{"compound": "Cr2 Cu1 Mn1 N1", "space_group": "P4/mmm", "method": "DFT-HSE06", "calculated band gap [eV]": 0.00}
{"compound": "Ag1 Al1 Hg2 S4", "space_group": "I-42m", "method": "DFT-HSE06", "calculated band gap [eV]": 1.60}
{"compound": "Cd1 Se4 Te1 Zn4", "space_group": "R3m", "method": "r2SCANh+SOC", "calculated band gap [eV]": 0.47}
{"compound": "LiHSe", "space_group": "Cc", "method": "DFT-r2SCAN", "calculated band gap [eV]": 3.27}
{"compound": "Cd1 Cs1 Na1 S2", "space_group": "I-4m2", "method": "LDA+U", "calculated band gap [eV]": 1.68}
{"compound": "Hf1 N2 Zn1", "space_group": "P3m1", "system": "+3% uniaxial strain along [0001]", "method": "DFT-PBEsol", "calculated band gap [eV]": 2.10}
{"compound": "In3Ga5Sb8", "space_group": "P3m1", "method": "N12-SX", "calculated band gap [eV]": 0.20}
{"compound": "cinnabar-type HgTe", "system": "+2% biaxial strain in the (11-20) plane, other dimensions held", "method": "DD-r2SCANH", "calculated band gap [eV]": 1.61, "experiment": "unstrained HgTe (zincblende, F-43m): band gap 0.0 eV (298 K, zero-gap, direct)"}
{"compound": "TiVSi", "space_group": "P4/nmm", "method": "HSEsol", "calculated band gap [eV]": 0.00}
{"compound": "Cu2 Gd1 O2 Sc1 Te2", "space_group": "P4mm", "method": "DFT-HSE06", "calculated band gap [eV]": 1.16}
{"compound": "As1 Hf2 Sb1 Ti2", "space_group": "I4mm", "method": "DFT-r2SCAN", "calculated band gap [eV]": 0.00}
{"compound": "SnPb2SiO8", "space_group": "Immm", "system": "on the lattice of SnGe2SiO8", "method": "r2SCAN+rVV10", "calculated band gap [eV]": 2.52}
{"compound": "N1 Ti2", "space_group": "P-3m1", "method": "AM05", "calculated band gap [eV]": 0.00}
{"compound": "V4ZnC2Sb", "space_group": "P-6m2", "method": "HISS+SOC", "calculated band gap [eV]": 0.00}
{"compound": "Cu1 Ni1", "space_group": "I41/amd", "method": "r2SCAN+rVV10", "calculated band gap [eV]": 0.00}
{"compound": "Cd5 Se6 Zn1", "space_group": "P3m1", "method": "DFT-HSE06", "calculated band gap [eV]": 1.54}